Calculated properties

Ge3N4 (I-43d), neutral Ge vacancy, 28-atom cell, Ge-rich; SevenNet-0 (machine-learned potential); defect formation energy: 8.32 eV
ordered Ge0.75Si0.25O2 (C2/m), neutral missing Ge atom (site 1 of 2), relative to the pure elements, supercell of 48 atoms; SevenNet-0 (machine-learned potential); defect formation energy: 11.53 eV
R8 germanium, neutral Ge vacancy (site 2 of 2), relative to the pure elements, supercell of 32 atoms; DFT-LDA (remark: doubtful: it includes the strain energy of another functional's geometry); defect formation energy: 1.56 eV
CsGaTe2 (C2/c), neutral missing Te atom (site 5 of 5), relative to the pure elements, supercell of 32 atoms; MACE-MPA-0 (machine-learned potential); defect formation energy: 2.01 eV
ordered Sc0.75In0.25N (R-3m), neutral missing Sc atom (site 1 of 2), relative to the pure elements, supercell of 32 atoms; GGA-PBEsol; defect formation energy: 9.79 eV
kyanite (Al2SiO5) (P-1), neutral Al-on-Si antisite defect (site 1 of 2), relative to the pure elements, supercell of 32 atoms; GGA-PBEsol; defect formation energy: 2.43 eV
PdHf2 (Fm-3m), neutral O at an interstitial site, supercell of 24 atoms, under hafnium-rich conditions; r²SCAN+D3(BJ); defect formation energy: -3.48 eV
TiNbAlC (P-3m1), neutral missing Al atom, relative to the pure elements, supercell of 32 atoms; GGA-PBEsol (remark: doubtful: it includes the strain energy of another functional's geometry); defect formation energy: 3.33 eV
magnesium silver antimonide (MgAgSb) (I-4m2), neutral missing Mg atom, in-plane strain: +1.2% biaxial, plane: (001), cell size: 24 atoms, μi = μi(pure element); GGA-PBEsol; defect formation energy: 1.00 eV
Ga3B2As5 (Cm), neutral B-on-As antisite (site 4 of 5), 30-atom cell, from the pure elements; DFT-LDA (remark: doubtful: it includes the strain energy of another functional's geometry); defect formation energy: 3.37 eV
ordered Ge0.0625Si0.9375 (Cm), neutral missing Si atom (site 14 of 15), supercell of 48 atoms, under silicon-rich conditions; GGA-PBEsol (remark: doubtful); defect formation energy: 2.64 eV
tetragonal barium titanate (P4mm), neutral missing O atom (next to 1 Ti), relative to the pure elements, supercell of 30 atoms; GGA-PBE; defect formation energy: 5.30 eV